formula	space group	method	result
La2Ir5B4	Fmmm	DFT-r2SCAN	electrons per atom (filled shells, La 5d) 2.1; band centre from the Fermi level (filled shells, La 5d) -3.63 eV; electrons per atom (filled shells, La 4f) 0.2; band centre from the Fermi level (filled shells, La 4f) -2.63 eV; electrons per atom (filled shells, Ir 5d) 7.8; band centre from the Fermi level (filled shells, Ir 5d) -4.11 eV
KFe(NO3)(PO4)	P-1	r2SCAN+U	electrons per atom (filled shells, N 2p) 1.8; band centre from the valence band top (filled shells, N 2p) -8.10 eV; electrons per atom (filled shells, O 2p) 4.8; band centre from the valence band top (filled shells, O 2p) -3.04 eV
Ni3RhSe6	R3, rhombohedral	DFT-r2SCAN	electrons per atom (filled shells, Ni 3d) 8.6; band centre from the Fermi level (filled shells, Ni 3d) -2.47 eV; electrons per atom (filled shells, Rh 4d) 8.0; band centre from the Fermi level (filled shells, Rh 4d) -2.86 eV; electrons per atom (filled shells, Se 4p) 4.4; band centre from the Fermi level (filled shells, Se 4p) -3.75 eV
TiFeRh2	P4/mmm, tetragonal	DFT-r2SCAN	electrons per atom (filled shells, Ti 3d) 2.8; band centre from the Fermi level (filled shells, Ti 3d) -2.75 eV; electrons per atom (filled shells, Fe 3d) 6.5; band centre from the Fermi level (filled shells, Fe 3d) -3.49 eV; electrons per atom (filled shells, Rh 4d) 8.4; band centre from the Fermi level (filled shells, Rh 4d) -3.15 eV
Cu2Au6Ga	P42/mnm, tetragonal	DFT-r2SCAN	electrons per atom (filled shells, Cu 3d) 9.8; band centre from the Fermi level (filled shells, Cu 3d) -2.47 eV; electrons per atom (filled shells, Au 5d) 9.7; band centre from the Fermi level (filled shells, Au 5d) -4.77 eV; electrons per atom (filled shells, Ga 4s) 1.4; band centre from the Fermi level (filled shells, Ga 4s) -7.32 eV
ZnO	P3m1, trigonal	DFT-r2SCAN	electrons per atom (filled shells, Zn 3d) 9.9; band centre from the valence band top (filled shells, Zn 3d) -4.63 eV; electrons per atom (filled shells, O 2p) 5.4; band centre from the valence band top (filled shells, O 2p) -3.14 eV
YNiCuSn	F-43m	DFT-r2SCAN	electrons per atom (filled shells, Sn 5s) 1.3; band centre from the Fermi level (filled shells, Sn 5s) -8.21 eV; electrons per atom (filled shells, Sn 5p) 3.2; band centre from the Fermi level (filled shells, Sn 5p) -3.26 eV
Yb3Al5O12	Ia-3d, cubic	DFT-r2SCAN	electrons per atom (filled shells, Yb 5d) 1.1; band centre from the valence band top (filled shells, Yb 5d) -3.25 eV; electrons per atom (filled shells, Yb 4f) 13.1; band centre from the valence band top (filled shells, Yb 4f) -1.16 eV; electrons per atom (filled shells, Al 3p) 0.7; band centre from the valence band top (filled shells, Al 3p) -3.80 eV
MnIn2PaO6	R3, rhombohedral	r2SCAN+U	electrons per atom (filled shells, Mn 3d) 5.1; band centre from the Fermi level (filled shells, Mn 3d) -4.57 eV; electrons per atom (filled shells, In 5s) 0.6; band centre from the Fermi level (filled shells, In 5s) -8.10 eV; electrons per atom (filled shells, In 5p) 0.7; band centre from the Fermi level (filled shells, In 5p) -6.38 eV
LaNi3ZnAl	P2/m	DFT-r2SCAN	electrons per atom (filled shells, Zn 3d) 9.9; band centre from the Fermi level (filled shells, Zn 3d) -7.50 eV; electrons per atom (filled shells, Al 3p) 2.6; band centre from the Fermi level (filled shells, Al 3p) -3.39 eV
Rb2U3IrO12	R-3m, rhombohedral	DFT-r2SCAN	electrons per atom (filled shells, Rb 4p) 6.0; band centre from the valence band top (filled shells, Rb 4p) -10.88 eV; electrons per atom (filled shells, U 6d) 1.7; band centre from the valence band top (filled shells, U 6d) -4.50 eV; electrons per atom (filled shells, U 5f) 2.5; band centre from the valence band top (filled shells, U 5f) -3.15 eV
Ca2LaZn2Si2	R-3m, rhombohedral	r2SCAN+rVV10	electrons per atom (filled shells, La 5d) 2.4; band centre from the Fermi level (filled shells, La 5d) -2.26 eV; electrons per atom (filled shells, La 4f) 0.1; band centre from the Fermi level (filled shells, La 4f) -1.83 eV; electrons per atom (filled shells, Zn 3d) 9.9; band centre from the Fermi level (filled shells, Zn 3d) -7.70 eV
Sr6Ru3O14	P3	DFT-r2SCAN	electrons per atom (filled shells, Ru 4d) 5.6; band centre from the valence band top (filled shells, Ru 4d) -5.35 eV; electrons per atom (filled shells, O 2p) 5.0; band centre from the valence band top (filled shells, O 2p) -3.78 eV
NaLi2YSb2	P-3m1, trigonal	DFT-r2SCAN	electrons per atom (filled shells, Y 4d) 1.9; electrons per atom (filled shells, Sb 5s) 1.6; band centre from the valence band top (filled shells, Sb 5s) -9.35 eV; electrons per atom (filled shells, Sb 5p) 4.5; band centre from the valence band top (filled shells, Sb 5p) -2.48 eV
BaSc4Si5O17	P21/m, monoclinic	DFT-r2SCAN	electrons per atom (filled shells, O 2p) 5.1; band centre from the valence band top (filled shells, O 2p) -2.35 eV
RbTlIrF6	P-31c, trigonal	DFT-r2SCAN	electrons per atom (filled shells, Ir 5d) 6.5; band centre from the valence band top (filled shells, Ir 5d) -3.24 eV; electrons per atom (filled shells, F 2p) 5.6; band centre from the valence band top (filled shells, F 2p) -4.53 eV
BaAlGeH	P3m1, trigonal	DFT-r2SCAN	electrons per atom (filled shells, Ba 5p) 6.0; band centre from the valence band top (filled shells, Ba 5p) -13.12 eV; electrons per atom (filled shells, Al 3p) 2.1; band centre from the valence band top (filled shells, Al 3p) -3.50 eV; electrons per atom (filled shells, Ge 4s) 1.3; band centre from the valence band top (filled shells, Ge 4s) -7.91 eV
Ba4Tb2Cd3S10	Cmc21, orthorhombic	r2SCAN+rVV10	electrons per atom (filled shells, Ba 5p) 6.0; band centre from the valence band top (filled shells, Ba 5p) -11.88 eV; electrons per atom (filled shells, Tb 5d) 1.8; electrons per atom (filled shells, Cd 4d) 10; band centre from the valence band top (filled shells, Cd 4d) -7.77 eV; electrons per atom (filled shells, S 3p) 5.2
PaOBr	R-3m, rhombohedral	r2SCAN+rVV10	electrons per atom (filled shells, Br 4p) 5.2; band centre from the valence band top (filled shells, Br 4p) -4.82 eV
Li2VOF4	Cc, monoclinic	r2SCAN+U	electrons per atom (filled shells, V 3d) 2.8; band centre from the valence band top (filled shells, V 3d) -3.54 eV; electrons per atom (filled shells, O 2p) 4.8; band centre from the valence band top (filled shells, O 2p) -3.50 eV; electrons per atom (filled shells, F 2p) 5.7; band centre from the valence band top (filled shells, F 2p) -4.22 eV
Sc2Ge	P4/nmm, tetragonal	DFT-r2SCAN	electrons per atom (filled shells, Sc 3d) 1.8; band centre from the Fermi level (filled shells, Sc 3d) -1.46 eV; electrons per atom (filled shells, Ge 4s) 1.4; band centre from the Fermi level (filled shells, Ge 4s) -8.52 eV; electrons per atom (filled shells, Ge 4p) 3.5; band centre from the Fermi level (filled shells, Ge 4p) -2.31 eV
Sc12RhIn3	P4/mmm	DFT-r2SCAN	electrons per atom (filled shells, In 5p) 2.9; band centre from the Fermi level (filled shells, In 5p) -1.89 eV
Cs3MnBr5	I4/mcm, tetragonal	r2SCAN+U+rVV10	electrons per atom (filled shells, Cs 5p) 6.0; band centre from the valence band top (filled shells, Cs 5p) -6.79 eV; electrons per atom (filled shells, Mn 3d) 5.2; band centre from the valence band top (filled shells, Mn 3d) -2.93 eV; electrons per atom (filled shells, Br 4p) 5.7; band centre from the valence band top (filled shells, Br 4p) -1.28 eV
pyrite-type OsS2	Pa-3, cubic	DFT-r2SCAN	electrons per atom (filled shells, Os 5d) 6.9; band centre from the valence band top (filled shells, Os 5d) -2.08 eV; electrons per atom (filled shells, S 3p) 4.2; band centre from the valence band top (filled shells, S 3p) -4.89 eV
Mg2GaPN4	Pmn21, orthorhombic	DFT-r2SCAN	electrons per atom (filled shells, Ga 4s) 0.8; band centre from the valence band top (filled shells, Ga 4s) -7.73 eV; electrons per atom (filled shells, Ga 4p) 1.1; band centre from the valence band top (filled shells, Ga 4p) -4.14 eV; electrons per atom (filled shells, P 3p) 1.2; band centre from the valence band top (filled shells, P 3p) -5.21 eV
GdPd2Ga	Pnma, orthorhombic	DFT-r2SCAN	electrons per atom (filled shells, Ga 4s) 1.2; band centre from the Fermi level (filled shells, Ga 4s) -6.91 eV; electrons per atom (filled shells, Ga 4p) 2.3; band centre from the Fermi level (filled shells, Ga 4p) -2.87 eV
Ba4Sr2Y3Sb3O18	P1, triclinic	DFT-r2SCAN	electrons per atom (filled shells, Sb 5p) 1.1; band centre from the valence band top (filled shells, Sb 5p) -3.95 eV; electrons per atom (filled shells, O 2p) 5.1; band centre from the valence band top (filled shells, O 2p) -1.61 eV
Zr8Ni3Ag	P4/mmm, tetragonal	DFT-r2SCAN	electrons per atom (filled shells, Zr 4d) 3.1; band centre from the Fermi level (filled shells, Zr 4d) -1.70 eV; electrons per atom (filled shells, Ni 3d) 8.8; band centre from the Fermi level (filled shells, Ni 3d) -2.24 eV; electrons per atom (filled shells, Ag 4d) 9.7; band centre from the Fermi level (filled shells, Ag 4d) -5.34 eV
Cu7Ag	C2/m, monoclinic	DFT-r2SCAN	electrons per atom (filled shells, Cu 3d) 9.8; band centre from the Fermi level (filled shells, Cu 3d) -2.92 eV; electrons per atom (filled shells, Ag 4d) 9.8; band centre from the Fermi level (filled shells, Ag 4d) -5.42 eV
NaSb(PO4)2	C2/m	DFT-r2SCAN	electrons per atom (filled shells, O 2p) 5.0; band centre from the valence band top (filled shells, O 2p) -3.21 eV
Sc3AgGa	Cmcm, orthorhombic	DFT-r2SCAN	electrons per atom (filled shells, Ga 4p) 2.9; band centre from the Fermi level (filled shells, Ga 4p) -2.04 eV
LaAgZnGe2	I-4m2, tetragonal	DFT-r2SCAN	electrons per atom (filled shells, La 5d) 2.2; band centre from the Fermi level (filled shells, La 5d) -2.97 eV; electrons per atom (filled shells, La 4f) 0.2; band centre from the Fermi level (filled shells, La 4f) -1.80 eV; electrons per atom (filled shells, Ag 4d) 9.7; band centre from the Fermi level (filled shells, Ag 4d) -5.80 eV